Computed values

rhombohedral MgB9N(0001) on top of rhombohedral iron borate (0001) / r2SCAN+rVV10 / work of separation: 1.84 J/m² / shortest distance across: 1.49 Å / interface dipole: -1.93 eV
fcc platinum(100) on top of orthorhombic MgTe2O5(110) / r2SCAN+rVV10 (remark: this method failed a lab check: work of separation) / work of separation: 0.986 J/m²
lithium phosphate (010) (lithiophosphate structure) covered by ruthenium(0001) / r2SCAN+rVV10 (remark: this method failed a lab check: a work of adhesion's change between two substrates) / work of separation: 0.830 J/m² / work of adhesion (at most twice the metal's surface energy): 0.827 J/m² / contact angle: 138 degrees
fcc copper(110) on top of cubic beryllium selenide (110) / r2SCAN+rVV10 / shortest distance across: 2.37 Å / interface dipole: -0.141 eV
ordered CdSe0.2S0.8 (I-4) / r²SCAN / bulk modulus: 59 GPa
film of gadolinium monosilicide on SiGe(001) / r²SCAN / interface energy: 0.686 J/m²
potassium bromide (001) (rock salt structure) covered by iridium(111) / r2SCAN+rVV10 / spacing: 2.82 Å
AlB2-type ThNi2(0001) on top of zinc-blende beryllium telluride (111)B, fit 2 / r2SCAN+rVV10 (remark: this method failed a lab check: work of separation) / work of separation: 2.04 J/m²
LuSe3 (2L) / r2SCAN+rVV10 / normal stiffness: 64.7 GPa/nm / shear stiffness: 15.1 GPa/nm / gap between the layers' outermost nuclei: 3.53 Å
cubic Ba3SnO(110) on top of β-Lu2Si2O7(110) / r2SCAN+rVV10 / shortest distance across: 2.56 Å / interface dipole: -0.706 eV
bcc niobium(100) deposited on rock-salt terbium nitride (100) / r2SCAN+rVV10 with HSE06 band edges (remark: this method failed a lab check: a barrier's change between two metals on one substrate; 4f levels left out) / electron barrier: -0.285 eV / hole barrier: 1.01 eV
tetragonal tin dioxide (100) covered by cubic magnesium selenide (100) / r2SCAN+rVV10 with HSE06 band edges / valence offset (film less substrate): 2.91 eV / conduction offset (film less substrate): 2.59 eV
C15 LuIr2(111) on top of orthorhombic Ba5Sb4(201) / r2SCAN+rVV10 (remark: this method failed a lab check: work of separation) / work of separation: 1.99 J/m²
ZnCdSe (37.5% Zn)/Cd0.4375Mg0.5625S0.4375Se0.125Te0.4375 on a (001) GaSb substrate / HSE06+SOC / electron barrier from the first layer into the second: 0.641 eV / hole barrier from the first layer into the second: 0.0183 eV / computed first layer's gap: 1.49 eV / computed second layer's gap: 2.15 eV
ordered TiGe1.5Si0.5 (Pmma) / r2SCAN+rVV10 / work of adhesion to MgO(001) by r2SCAN+rVV10: 0.51 J/m²
orthorhombic phosphorus pentoxide (100) on top of cubic gallium arsenide (110) / r2SCAN+rVV10 / work of separation: 0.176 J/m² / shortest distance across: 2.33 Å / interface dipole: -0.193 eV